Computed values

crystal, symmetry, case, functional, remark, result
theta-TaN, P-6m2, Mo on Ta's site, r²SCAN, a doubtful electronic state; not checked against measurements, "P_min, lowest principal value of the elastic dipole tensor P_ij (P > 0 for expansion) -4.5 eV; intermediate eigenvalue of the elastic dipole tensor (positive for lattice expansion) -3.2 eV; largest principal value of the elastic dipole tensor (positive for lattice expansion) -3.2 eV"
Al3Zr, I4/mmm, "disorder due to antisite defects, D023 phase, LRO parameter η = 0.74, with 1 fully ordered and 0 fully disordered", PBEsol, -, mass density 4.10 g/cm^3; relative volume difference from the pristine crystal with the same number of sites (uncertain by 0.5 percentage points or more) 2.1 %
gas-phase dissociative electron attachment e⁻ + InH(OiPr) → In(OiPr) + H⁻, -, -, B2GP-PLYP-D3(BJ)//ωB97X-D3(BJ), not checked against measurements, 0 K thermochemical threshold energy 0.22 eV
reaction Ru(chd)* → Ru* + chd* on Ru/Si-terminated CsCl-type RuSi(110), -, "chd: 1,3-cyclohexadiene", RPBE//rev-vdW-DF2, "only an estimate, as no saddle converged", "forward barrier E_a,fwd, referenced to the adsorbed reactant 2.36 eV"
CH3CCH adsorbed on Mo/Si-terminated tetragonal MoSi2(110), -, -, rev-vdW-DF2, this method missed its lab check on binding energies, harmonic Gibbs free energy of adsorption at 10 Pa and 200 °C -1.59 eV; harmonic Gibbs free energy of adsorption at 10 Pa and 300 °C -1.31 eV; harmonic Gibbs free energy of adsorption at 10 Pa and 400 °C -1.04 eV
vacuum-separated HfO2 (110) slab containing 8 cation layers and constructed from the monoclinic structure (space group P21/c), -, "F substituted for O at 2 F per O, 3 O replaced per 38 Å² on each face", r²SCAN on r²SCAN+rVV10 geometries, not checked against measurements, "E_surf (mean of both faces, relative to the crystal and free HF and H2O at 0 K) -0.81 J m-2; E_form referenced to monoclinic P21/c bulk and free molecular HF and H2O at 0 K -238.8 meV per cation; ΔE per O → 2 F exchange vs. the bare slab (HF in, H2O out, negative if favorable) -1.947 eV; absolute value of the vacuum-level discontinuity across the film 0.00 eV"
alpha-Ga2O3, R-3c, "Ta(Ga), q = +2, defect density 1×10²⁰ cm⁻³, without phonon-carrier scattering, orientational average", HSE06 (partly with r²SCAN force constants) + T-matrix and Boltzmann transport, the same calculation in r2SCAN missed its lab check on dopants that give free carriers; the defect's scattering is probably a little low, phonon thermal conductivity at 200 K 18.4 W/m·K; phonon thermal conductivity at 400 K 9.16 W/m·K; phonon thermal conductivity at 600 K 6.31 W/m·K
amorphous In-Zn-O with In:Zn = 1:1, -, "In atom (bonded to 6 O at 2.05 to 2.60 Å), non-defective cell, melt-quench realization 1", r²SCAN, "such values missed their lab check, which had only other elements; a learned potential made the glass; the sign means little, as η is near 1", ¹¹⁵In NMR quadrupolar coupling parameter C_Q 303 MHz; electric-field-gradient (EFG) asymmetry η 0.91
"β-Si3N4(0001) (NH2: 6.0 nm⁻², NH: 6.0 nm⁻²)", -, "etch step (*N)2(*NH)SiF + PF5(g) → (*N)2SiF2···*NH(PF4) (PF5 adding across the Si-N back bond (to *NH)), 1.50 nm² slab model", rev-vdW-DF2//r²SCAN+rVV10, r2SCAN+rVV10 missed its lab check on barriers; a higher saddle may lie on the way; other bonds change too; the saddle covers only a later part of the step; the saddle covers only part of the step, reverse barrier 0.13 eV
gas-phase DI channel e⁻ + BCl(NH2) → 2e⁻ + B(NH2)⁺ + Cl, -, -, ωB97M-V//ωB97X-D3(BJ), not checked against measurements, 0 K thermochemical threshold energy 12.66 eV
AlN(0001) surface with three F atoms per four surface Al atoms, -, "surface Al atom (bonded to 3 N, and to Cl of the adsorbate; 1.7 Å below the adsorbate-free surface's top heavy atom) beside reacted AlCl3 (split into AlCl2 (on Al and F) and Cl (on Al)), surface coverage 1.00 nm⁻²", r²SCAN+rVV10, the slab has an unscreened polarization field; other products may be lower, shortest Al–N bond 1.88 Å; longest Al-N bond distance 1.91 Å; Al(surface)-Cl(adsorbate) bond distance 2.14 Å
missing O atom near the interface of amorphous SiO2 with amorphous InGaZnO4, -, "a-InGaZnO4 side, 3.1 Å from interface 2, local coordination 1 Ga + 1 In + 1 Zn, Fermi level at the valence band maximum of a-InGaZnO4, O2 molecule reference", r²SCAN, one site in one model; not converged with the cell's size; a lower structure may be missing; not checked against measurements, formation energy (q = +2) 0.79 eV
amorphous Ga-Zn-O with Ga:Zn = 1:1, -, "O atom (neighbours Ga at 1.91 Å (which has 4 O), Zn at 1.96 Å (3 O), Zn at 2.07 Å (4 O), Zn at 2.14 Å (4 O); 3.06 Å from the defect) at an O vacancy holding one H (charge -1; as H on metal; the missing O was bonded to 1 Ga and 3 Zn; nearest metals Ga at 1.5 Å, Zn at 1.7 Å, Zn at 1.8 Å, Zn at 2.0 Å and Ga at 3.3 Å)", r²SCAN ΔSCF, "not checked against measurements; a learned potential made the glass; metals trap two of the electrons, and in HSE06 such forms are almost never as stable as charge +1; without the cell's charged background, about 0.2 eV higher per unit of positive charge", XPS chemical shift ΔE_b of the O 1s level relative to its mean in the defect-free film 0.35 eV
Si–O bond cleavage in the silicon oxynitride cluster model Si(NH2)3-OSiH3 by HF in aqueous solution, -, "3 additional explicit water molecules, 1 M etchant, associative mechanism", r²SCAN-D4/SMD//B3LYP-D4, this method missed its lab check, "ΔG_RC relative to isolated reactants (T = 25 °C) 0.2 kJ mol⁻¹; Gibbs free energy of the first transition state (Si-O bond formation and H transfer) relative to the separated reactants at 25 °C 25.3 kJ mol⁻¹; ΔG for forming the first intermediate, an adduct, from the separate reactants at 25 °C -14.6 kJ mol⁻¹; ΔG(separated reactants → TS2) at 25 °C with 2 H transfers in TS2 -21.5 kJ mol⁻¹; second-intermediate free energy referenced to the free reactants (adduct, 25 °C) -66.6 kJ mol⁻¹; free energy of the Si–F bond-forming transition state TS3 relative to the isolated reactants at 25 °C -19.6 kJ mol⁻¹"
Pca2₁ HfO2 with an uncompensated oxygen-vacancy concentration of 3.12% of the O sublattice, -, "Hf32O62 periodic cell, no epitaxial constraint, relaxed lattice", LDA, not checked against measurements, "ε_r^S (static, mean) 21.4; one third of the trace of the optical dielectric tensor 5.58; long-axis (a) static dielectric constant, strain-clamped 19.5; static dielectric constant along b at fixed strain 23.7; static dielectric constant along the polar c axis at fixed strain 21.1"
isolated Cr⁰–Mo⁰ atom pair, -, best candidate found for the electronic ground state, scalar-relativistic r²SCAN, -, highest occupied molecular orbital (HOMO) energy at r = 1.2 Å -3.81 eV; highest occupied molecular orbital (HOMO) energy at r = 1.3 Å -3.91 eV; highest occupied molecular orbital (HOMO) energy at r = 1.4 Å -4.04 eV; highest occupied molecular orbital (HOMO) energy at r = 1.5 Å -4.19 eV; highest occupied molecular orbital (HOMO) energy at r = 1.6 Å -4.35 eV; highest occupied molecular orbital (HOMO) energy at r = 1.8 Å -4.62 eV
t-phase HfO2 (P42/nmc) with 6.25% La (cation-site basis) and 1.56% compensating O vacancies (O-site basis), -, "-2% biaxial strain relative to the polar phase's (111) plane, lowest-energy orientation for this phase, one Hf30La2O63 SQS cell", r²SCAN+rVV10, "the tetragonal cell is distorted, and is tetragonal only on average", "Z*(La), mean 4.22 e; Z*(Hf), mean 5.22 e; Z*(O), mean -2.62 e"
c-BN, -, "H(N), q = -2, H relaxed off-site to a vacancy–interstitial-like geometry, no electron–phonon scattering, defect density 1e20 cm⁻³", r²SCAN + T-matrix and Boltzmann transport, this method missed its lab check on dopants that give free carriers; the defect's scattering is probably a little low, relative lowering of the 300 K lattice thermal conductivity 56 %; extra thermal resistivity at T = 300 K 1.6 m K/kW
isolated Br⁰–Zr⁰ atom pair, -, "lowest electronic state obtained, classical binary collision, repulsive part of the potential only, energy in the centre-of-mass frame", scalar-relativistic r²SCAN, not checked against measurements, transport cross-section σ_tr at E = 100 eV 4.84 Å²; transport cross-section σ_tr at E = 300 eV 2.95 Å²; transport cross-section σ_tr at E = 1000 eV 1.54 Å²; transport cross-section σ_tr at E = 3000 eV 0.815 Å²
Si(100)-(2×1):F with F–Si–Si–F dimers, -, "surface F atom (bonded to Hf of the adsorbate; 0.2 Å below the adsorbate-free surface's top heavy atom) beside reacted HfCl4 (split into Cl3FHf (with F from the slab, on F) and Cl (on Si)), surface coverage 0.85 nm⁻²", r²SCAN on r²SCAN+rVV10 geometries, other products may be lower, "ground-state q_Bader(F) -0.71 e; net Bader charge of the core-ionized fluorine atom, core-hole charge included 0.01 e"
Ta3AlC2, P6_3/mmc, "single-crystalline, (10-10) top surface, in-plane current with I ⟂ [-12-10], specularity parameter p = 0 at all surfaces", r²SCAN + a Boltzmann size-effect model, not checked against measurements; its bulk resistivity comes from a calculation that missed its lab check, electrical resistivity as a 5 nm thin film at 295 K 115 uOhm cm; electrical resistivity as a 10 nm thin film at 295 K 78.7 uOhm cm; electrical resistivity as a 20 nm thin film at 295 K 57.8 uOhm cm
bare Mo(110) slab, -, "reaction Ru(EtCp)2 → Ru(EtCp)* + EtCp* (Ru(EtCp)2 = bis(ethylcyclopentadienyl)ruthenium) at a full inhibitor layer of 3-hexyne (bound by hexyne → C6H9* + ½ H2; 3.3 per nm²), slab cell with a surface area of 1.54 nm²", optB88-vdW//r²SCAN+rVV10, "not checked against measurements; from a constrained structure, not a true saddle; the inhibitors move aside, over an unknown barrier", "saddle-point energy relative to the isolated reactants 5.49 eV; transition-state energy relative to the adsorbed state 6.48 eV; transition-state energy difference between the inhibited and uninhibited surfaces (inhibited − uninhibited, each at its best site) 7.67 eV"
the gas-phase dissociative ionization e⁻ + Cu(OAc) → Cu + OAc⁺ (rearranged) + 2 e⁻, -, -, r²SCAN-D4//ωB97X-D3(BJ), not checked against measurements, 0 K thermochemical threshold energy 11.16 eV
polar orthorhombic (Pca21) ZrO2 with Mg on 3.12% of the cation sites and compensating vacancies on 1.56% of the O sites, -, "clamped to the polar phase's (111) plane at -2% biaxial strain, in its own lowest orientation, one quasi-random Zr31MgO63 cell", LDA, not checked against measurements, "smallest pseudocubic lattice constant 4.988 Å; middle pseudocubic lattice parameter 5.009 Å; max(a_pc, b_pc, c_pc) 5.161 Å"